1. aqueous [TaO(C2H4NO2)(OH)2(H2O)], distorted octahedral, singlet, ligand bound by 1 amine N and 1 carboxyl O; ligand, in any protonation state: glycinate: B3LYP-D4/C-PCM with no outer waters highest ν_harm 3826 cm-1
2. aqueous [In(C2HO4)(H2O)6]²⁺ ion, pentagonal bipyramidal, singlet, ligand bound by 1 carboxyl O, protonated at carboxyl O; ligand, in any protonation state: oxalate: B3LYP-D4/C-PCM with no outer waters highest ν_harm 3819 cm-1
3. aqueous [Cu(C2H8N2)2(H2O)2]²⁺, octahedral, doublet, ligand bound by 4 amine N; ligand, in any protonation state: ethylenediamine: B3LYP-D4/C-PCM with no outer waters highest ν_harm 3847 cm-1
4. aqueous [Ga(H2P2O7)(H2O)4]⁺ ion, octahedral, singlet, ligand bound by 2 phosphoryl O, protonated at phosphoryl O ×2; ligand, in any protonation state: pyrophosphate: B3LYP-D4/C-PCM with no outer waters highest ν_harm 3793 cm-1
5. [In(C2H4N4)(H2O)5]³⁺ dissolved in water, octahedral, singlet, ligand bound by 1 ring N, protonated at ring N; ligand, in any protonation state: 3-amino-1,2,4-triazole: B3LYP-D4/C-PCM with no outer waters highest ν_harm 3795 cm-1
6. aqueous [Co(C3H6NO2)(H2O)4]⁺ ion, octahedral, quartet, ligand bound by 1 amine N and 1 carboxyl O; ligand, in any protonation state: L-alaninate: B3LYP-D4/C-PCM with no outer waters highest ν_harm 3833 cm-1
7. aqueous [Cu(C6H5O2)(H2O)3]⁺, square pyramidal, doublet, ligand bound by 1 phenolic O and 1 phenolic OH, protonated at coordinated phenolic O; ligand, in any protonation state: catecholate: B3LYP-D4/C-PCM with no outer waters highest ν_harm 3834 cm-1
8. aqueous [Co(HO2)(H2O2)(O2)(H2O)3], octahedral, quintet, ligand bound by 2 O and 1 OH, protonated at O ×2 and coordinated O; ligand, in any protonation state: peroxide: B3LYP-D4/C-PCM with no outer waters (remark: a ligand is largely a radical, so the oxidation state is only formal) highest ν_harm 3827 cm-1